Calculated properties

MnP-type nickel monosilicide; GGA-PBEsol; enthalpy of formation -0.57 eV atom⁻¹ [expt.: formation enthalpy -89.6 kJ/mol (298 K)]
titanium monosulfide (TiS) (space group P-6m2, No. 187), (11-20) facet, 9.7 Å film; GGA-PBEsol; work function Φ 3.64 eV
Nb3W2C2N3 (space group P3m1), B substituting for C (site 1 of 2), 12.5% B; GGA-PBE; cell parameter a 2.951 angstrom; c lattice constant 14.41 angstrom; average distance from the dopant site to its 6 nearest neighbors 2.238 angstrom; change in average atomic volume 0.389 %
L12 HfAl3 (space group Pm-3m), (111) surface, 7.0 Å film; r²SCAN (remark: doubtful: it includes the strain energy of another functional's geometry); surface formation energy 1.21 J m-2
AgAl3 (space group C2/m, No. 12), point defect Cd_Ag, 1 in 9; GGA-PBEsol; cell parameter a 5.026 angstrom; unit-cell parameter b 2.889 angstrom; c lattice constant 9.206 angstrom; average distance from the dopant site to its 12 nearest neighbors 2.884 angstrom; change in average atomic volume 0.863 %
MnP-type platinum silicide, (001) facet, 12.0 Å film; PET-OMat-S (machine-learned potential); surface formation energy 1.38 J m-2
CrSeTe (space group P3m1, No. 156), two-dimensional (2D) nanosheet, 2 layers; rev-vdW-DF2; mean nearest-neighbour distance 2.542 angstrom; thickness between the outermost atoms 9.330 angstrom; average interlayer spacing 6.202 angstrom
trigonal tellurium (space group P3_121, No. 152), (0001) facet, 10.0 Å film; PBEsol+D3(BJ) (remark: doubtful: it includes the strain energy of another functional's geometry); surface formation energy 0.90 J m-2
rock-salt CaTe (space group Fm-3m); PET-OMAD-S (machine-learned potential); enthalpy of formation -1.66 eV atom⁻¹ [expt.: formation enthalpy -263.6 kJ/mol (B1, 298.15 K)]
copper(I) sulfate (Cu2SO4) (space group Fddd, No. 70), two-dimensional (2D) nanosheet, 2 layers; vdW-DF2; E_vac − E_CBM 4.25 eV
Sr2CN2Cl2 (space group C2/m), (010) surface, 6.3 Å film; revPBE+D3(BJ); ionisation energy 4.49 eV
Fe3Co4Ni5 (space group Pm, No. 6), point defect Au_Ni (site 5 of 5), 10% Au; GGA-PBEsol; cell parameter a 4.968 angstrom; unit-cell parameter b 3.524 angstrom; c lattice constant 7.835 angstrom; average distance from the dopant site to its 12 nearest neighbors 2.550 angstrom; change in average atomic volume 2.876 %
Ni4AgCuSn2 (space group P4/mmm, No. 123); PET-OMat-S (machine-learned potential); volume per atom 14.0 Å³ per atom
SnPtS4 (space group Imma), (110) surface, 10.2 Å film; GGA-PBEsol; mean nearest-neighbour distance 2.369 angstrom; distance between the top and bottom atomic planes of the slab 8.538 angstrom; minimum atomic pair distance r_min 2.284 angstrom
ScNbSi2 (space group Pmc21); vdW-DF-cx; DOS near E_F (about ±0.4 eV) 0.334 states/eV per atom
LaScSb (space group I4/mmm, No. 139), point defect Sb_Sc×, 30-atom cell, from the pure elements; GGA-PBEsol; formation energy -0.31 eV
Al4GeO8 (space group C2/m, No. 12), (001) facet, 7.6 Å film; r²SCAN; E_vac − E_CBM 4.33 eV
rock-salt NaF (space group Fm-3m); LDA; enthalpy of formation -2.92 eV atom⁻¹ [expt.: formation enthalpy -573.6 kJ/mol (villiaumite, 298 K)]
LaAuSn (space group P6_3mc, No. 186), point defect Li_Au, under +1.2% of biaxial strain in the (0001) plane, 8.33% Li; GGA-PBE; DOS near E_F (about ±0.4 eV) 0.226 states/eV per atom
TaNb5N6 (space group Pmm2, No. 25), point defect V_N× (site 1 of 4), 24-atom cell, from the pure elements; PET-MAD-S 1.6+D3(BJ) (machine-learned potential); formation energy 3.78 eV
TaW2N3 (space group P-6m2, No. 187), point defect S_N (next to 6 W), 1 in 12; PET-MAD-S 1.6 (machine-learned potential); energy of substitution 1.45 eV
α-lead fluoride, (010) facet, 7.8 Å film; GGA-PBEsol; ionisation energy 6.53 eV
Ni3Fe (space group I4/mmm, No. 139), (100) facet, 5.2 Å film; SevenNet-0 (machine-learned potential); surface formation energy 2.05 J m-2
Hg3PbS4 (space group Pm-3m, No. 221); SCAN (remark: doubtful: it includes the strain energy of another functional's geometry); mixing energy relative to PbS and HgS in the Fm-3m structure 14.29 meV/atom